rhombohedral Cl9K3Mo2 (space group R3) by GGA-PBE => net moment 0.00 μB/atom
orthorhombic CdSbTl (space group Pnma) by HSE06 hybrid DFT => theoretical band gap 0.00 eV
Sc2Zr2As3S (space group P4/mmm) by r2SCAN meta-GGA => energy of formation -1.55 eV/atom
Zr2MoAl3 (space group P63/mmc) by r2SCAN meta-GGA => density 5.54 g/cm³, energy above competing phases 43 meV/atom, cohesive energy 5.09 eV/atom, states at Fermi level 0.43 per eV per atom